In the lab, unstrained CdGa2Se4 (I-4) shows a smallest direct gap of 2.43 eV (optical absorption). We ran HSE06@PBE on defect chalcopyrite cadmium selenogallate (-0.75% biaxial strain in the (110) plane) and found that its theoretical min. direct gap is 2.255 eV.